[DFT-r2SCAN] V₃BN (P3̄m1): net spin moment = 0.00 Bohr magnetons per atom
[DFT-r2SCAN] hexagonal yttrium orthoaluminate: net spin moment = 0.00 Bohr magnetons per atom
[DFT-HSE06] ruarsite (RuAsS) (P2₁/c): net spin moment = 0.00 Bohr magnetons per atom
[DFT-r2SCAN] NaCaMgAlS4 (Pc): net spin moment = 0.00 Bohr magnetons per atom
[r2SCAN+rVV10] Ag₂HgZn₂ (P4/mbm): net spin moment = 0.00 Bohr magnetons per atom
[DFT-r2SCAN] SrTaS₃ (Pnma): net spin moment = 0.00 Bohr magnetons per atom
[DFT-HSE06] LiIn₂AsS₂ (I4̄m2): net spin moment = 0.00 Bohr magnetons per atom
[DFT-HSE06] CaB₆O₄N₄ (Pbcn): net spin moment = 0.00 Bohr magnetons per atom
[r2SCAN+rVV10] BaCaSi (P4/nmm): net spin moment = 0.00 Bohr magnetons per atom
[DFT-r2SCAN] SrZnOTe (R3m): net spin moment = 0.00 Bohr magnetons per atom
[DFT-r2SCAN] Hf₂BTe MAX phase: net spin moment = 0.00 Bohr magnetons per atom
[r2SCAN+rVV10] germanium dibromide (P2₁/m): net spin moment = 0.00 Bohr magnetons per atom
[r2SCAN+U] LaYNi₂O₇ (Imma): net spin moment = 0.00 Bohr magnetons per atom
[DFT-r2SCAN] Cu2AlO2 (P-3m1): net spin moment = 0.00 Bohr magnetons per atom
[DFT-r2SCAN] magnesium diboride (Cmmm): net spin moment = 0.00 Bohr magnetons per atom
[HSEsol] TiV₂O₆ (Amm2) (remark: the magnetic order is undecided): net spin moment = 0.00 Bohr magnetons per atom
[DFT-r2SCAN] LuCo₂Si₂ (Pbcm): net spin moment = 0.05 Bohr magnetons per atom
[r2SCAN+rVV10] Ca₂HgCdS₄ (R3̄m): net spin moment = 0.00 Bohr magnetons per atom
[DFT-HSE06] iron antimonate (I4₁md): net spin moment = 0.00 Bohr magnetons per atom
[r2SCAN+rVV10] LuBe₂(BO₃)₂(OH) (C2): net spin moment = 0.00 Bohr magnetons per atom
[r2SCAN+U] KNiO₂ (P2₁2₁2₁): net spin moment = 0.00 Bohr magnetons per atom
[DFT-HSE06] rutile tin dioxide (P4₂/mnm): net spin moment = 0.00 Bohr magnetons per atom
[r2SCAN+U] Mn₃H₂F₈ (C2/m) (remark: the magnetic order is undecided): net spin moment = 0.38 Bohr magnetons per atom
[DFT-r2SCAN] FeBe₃AlB (R3m): net spin moment = 0.00 Bohr magnetons per atom
[r2SCAN+U] Pt₂VO₆ (C2/m): net spin moment = 0.05 Bohr magnetons per atom
[r2SCAN+rVV10] cesium bismuthide (Fm3̄m): net spin moment = 0.00 Bohr magnetons per atom
[DFT-HSE06] AgZn₂AlSe₄ (I4̄2m): net spin moment = 0.00 Bohr magnetons per atom
[DFT-r2SCAN] SnTa₂O₆ (Pnma): net spin moment = 0.00 Bohr magnetons per atom
[DFT-r2SCAN] Zr3GaN (Pm-3m): net spin moment = 0.00 Bohr magnetons per atom
[DFT-r2SCAN] Mo₆OsPt (Pm3̄): net spin moment = 0.00 Bohr magnetons per atom
[r2SCAN+rVV10] Pt₂InAs (P6̄m2): net spin moment = 0.00 Bohr magnetons per atom
[DFT-r2SCAN] MgAl₂SiP₄ (Pmn2₁): net spin moment = 0.00 Bohr magnetons per atom